Compound & Space group & System & Theory & Remark & Result \\
\hline
dissociative ionization of gaseous GeH(CF$_{3}$) to GeH⁺ + CF$_{3}$ + 2e⁻ by electron impact & - & - & ωB97M-V//ωB97X-D3(BJ) & not checked against measurements & thermochemical threshold energy at 0 K 10.42 eV \\
gaseous Zr(NEtMe)2 & - & name: bis(ethylmethylamido)zirconium & r2SCAN-D4//ωB97X-D3(BJ) & not checked against measurements & anion vertical detachment energy 0.31 eV \\
bare TiN(100) surface & - & tetrakis(dimethylamido)zirconium adsorbed on a full inhibitor layer of aniline (bound by aniline → C6H6N* + ½ H2; 4.5 per nm²), less one molecule per cell,, simulation cell cross-section 1.78 nm² & optB88-vdW//r2SCAN+rVV10 & not checked against measurements & molecular adsorption energy (negative if bound) -0.99 eV \\
F on O's site in amorphous In-Zn oxide (In:Zn = 1:5) & - & at an O site originally bonded to Zn at 1.95 Å, Zn at 1.96 Å, Zn at 1.96 Å, Zn at 2.01 Å, Fermi level at the conduction band minimum, against ½F2 and ½O2 & HSE06 (relaxed in HSE06) & a learned potential made the glass; not checked against measurements; one site in one model; includes a lasting rearrangement of the glass & formation energy (charge -1) 1.84 eV \\
gaseous Hf(OSi(OH)(OSiH3)2)(CH3O)2Cp & - & - & ωB97X-D3(BJ) & - & dipole moment 2.31 D \\
zinc-blende AlAs & F-43m & Na on Al's site & DFT-r2SCAN & - & distance from the Na atom to its nearest neighbour, As (charge +1) 2.83 Å; displacement of the Na atom from the lattice site (charge +1) 0.91 Å; distance from the Na atom to its nearest neighbour, As (charge -1) 2.64 Å; displacement of the Na atom from the lattice site (charge -1) 0.31 Å \\
gaseous Mn(OH)(CO)3 & - & name: tricarbonyl(hydroxo)manganese & binary-encounter-Bethe (BEB) theory on Hartree-Fock orbitals with an ωB97M-V threshold & not checked against measurements; its ionization threshold is unsure; Hartree-Fock's electronic state may differ from DFT's & electron-impact ionization rate coefficient (Maxwellian electrons, kT = 2 eV) 1.7e-16 m³/s; electron-impact ionization rate coefficient (Maxwellian electrons, kT = 3 eV) 1.4e-15 m³/s; electron-impact ionization rate coefficient (Maxwellian electrons, kT = 5 eV) 9.7e-15 m³/s; electron-impact ionization rate coefficient (Maxwellian electrons, kT = 10 eV) 6e-14 m³/s \\
Pt(111) (clean surface) & - & MoCl5 adsorbed on a full inhibitor layer of trimethoxy(propyl)silane (bound by Si(nPr)(OMe)3 → SiC6H15O3* + ½ H2; 1.8 per nm²), less one molecule per cell,, simulation cell cross-section 1.67 nm² & r2SCAN+rVV10 & not checked against measurements & molecular adsorption energy (negative if bound) -3.69 eV \\
β-Si$_{3}$N$_{4}$ & - & N self-interstitial, μ$_{tot}$(q = -2) = 1 μB, μ$_{tot}$(q = -3) = 0 μB, q = -2 in a metastable atomic configuration & DD-r2SCAN + one-dimensional multiphonon theory with HSE06 coupling & one charge is never the lowest (negative U); an unsure charge correction; from an extrapolated curve; other routes probably dominate; such values missed their lab check badly, and real capture can be far faster & direct multiphonon capture cross-section at 300 K (hole capture at charge -3) 1.5e-19 cm² \\
InGaZnO$_{4}$ with an amorphous structure & - & O atom (bonded to 1 In, 1 Ga and 2 Zn; 2.91 Å from the defect) at an O vacancy holding two H (charge 0; as two H on metals; the missing O was bonded to 3 In and 1 Zn; nearest metals In at 1.8 Å, Zn at 2.0 Å, In at 2.2 Å, In at 2.6 Å and Ga at 3.5 Å) & LAK on r2SCAN geometries & such values missed their lab check; a learned potential made the glass; includes a lasting rearrangement of the glass & quadrupole coupling C_Q of ¹⁷O 3.36 MHz \\
amorphous In-Ga-Zn oxide (In:Ga:Zn = 2:2:1) & - & O atom (bonded to 1 In, 1 Ga and 1 Zn at 1.81 to 2.05 Å), defect-free, quenched sample 3 & r2SCAN with semicore states & such values missed their lab check; a learned potential made the glass & quadrupole coupling C_Q of ¹⁷O 5.98 MHz \\
monoclinic ZrO$_{2}$ & - & pair made of a F-on-O substitution and a vacancy on the O sublattice, defect charge -1, O sites with CN = 4 (host O–Zr 2.15–2.27 Å) and CN = 3 (host O–Zr 2.05–2.16 Å) & DFT-r2SCAN & - & Bader charge of Zr (one atom 1.3 Å from the defect's centre) 1.77 e; Bader charge of O (one atom 2.0 Å from the defect's centre) -1.37 e; Bader charge of O (one atom 2.1 Å from the defect's centre) -1.32 e; Bader charge of Zr (one atom 2.4 Å from the defect's centre) 2.18 e; Bader charge of Zr (one atom 2.6 Å from the defect's centre) 2.27 e; Bader charge of O (one atom 2.9 Å from the defect's centre) -1.38 e \\